Computed values

Within r2SCAN + SOC, conduction-band electrons in CdC7H2O6·3H2O in P1, No. 1 (remark: The electrons are so heavy that they may hop rather than move in bands, which the calculation assumes) is found to have a highest power factor over relaxation time (300 K) of 8.2 ×10¹⁰ W/(m K² s), a highest power factor over relaxation time (600 K) of 10 ×10¹⁰ W/(m K² s) and a highest power factor over relaxation time (900 K) of 8.9 ×10¹⁰ W/(m K² s).
Holes in antiperovskite Mg3AsN in Pm-3m was studied in HSE06 + SOC, where its highest power factor over relaxation time (with a coefficient of at least 100 microvolt per K, 300 K) equals 4.9 ×10¹⁰ W/(m K² s) and its highest power factor over relaxation time (with a coefficient of at least 100 microvolt per K, 600 K) equals 20 ×10¹⁰ W/(m K² s).
Within r2SCAN + SOC, free holes in orthorhombic bismuth titanate in Aea2, No. 41 (remark: The holes are so heavy that they may hop rather than move in bands, which the calculation assumes) is found to have a highest power factor over relaxation time (300 K) of 13 ×10¹⁰ W/(m K² s), a highest power factor over relaxation time (600 K) of 16 ×10¹⁰ W/(m K² s) and a highest power factor over relaxation time (900 K) of 17 ×10¹⁰ W/(m K² s).
Within r2SCAN + SOC, free holes in SnGa2Te in I-42d, No. 122 (remark: The undoped crystal's own electrons and holes change the coefficient by 10 μV/K or more up to 10¹⁹ per cm³ at 600 K and up to 10¹⁹ at 900 K, and the second set's often at heavier doping and lower temperature too. Those values, of which some even have their sign reversed, hang on the gap, and on giving electrons and holes the same relaxation time. r2SCAN usually makes a gap too narrow. HSE06 gives these bands a gap of 0.56 eV) is found to have a highest power factor over relaxation time (with a coefficient of at least 100 microvolt per K, 300 K) of 4.5 ×10¹⁰ W/(m K² s) and a highest power factor over relaxation time (with a coefficient of at least 100 microvolt per K, 600 K) of 19 ×10¹⁰ W/(m K² s).
Free holes in Ca2AsPO7 in Cm, No. 8 was studied in r2SCAN + SOC, where its highest power factor over relaxation time (300 K) equals 6.5 ×10¹⁰ W/(m K² s), its highest power factor over relaxation time (600 K) equals 8.0 ×10¹⁰ W/(m K² s) and its highest power factor over relaxation time (900 K) equals 8.6 ×10¹⁰ W/(m K² s).
Within r2SCAN + SOC, free holes in gold(I) sulfide in Pn-3m, No. 224 is found to have a highest power factor over relaxation time (with a coefficient of at least 100 microvolt per K, 300 K) of 2.6 ×10¹⁰ W/(m K² s) and a highest power factor over relaxation time (with a coefficient of at least 100 microvolt per K, 600 K) of 11 ×10¹⁰ W/(m K² s).
Within HSE06 + SOC, conduction-band electrons in InSrAsO in P63mc, No. 186 is found to have a highest power factor over relaxation time (with a coefficient of at least 100 microvolt per K, 600 K) of 4.7 ×10¹⁰ W/(m K² s) and a highest power factor over relaxation time (with a coefficient of at least 100 microvolt per K, 900 K) of 10 ×10¹⁰ W/(m K² s).
Electrons in Cu2O in Imma was studied in r2SCAN + SOC (remark: The undoped crystal's own electrons and holes change the coefficient by 10 μV/K or more up to 10¹⁸ per cm³ at 300 K, up to 10¹⁹ at 600 K and up to 10¹⁹ at 900 K, and the second set's often at heavier doping and lower temperature too. Those values hang on the overlap, and on giving electrons and holes the same relaxation time. r2SCAN can close a real gap. HSE06 gives these bands a gap of 0.80 eV), where its highest power factor over relaxation time (300 K) equals 1.1 ×10¹⁰ W/(m K² s), its highest power factor over relaxation time (600 K) equals 3.2 ×10¹⁰ W/(m K² s) and its highest power factor over relaxation time (900 K) equals 5.8 ×10¹⁰ W/(m K² s).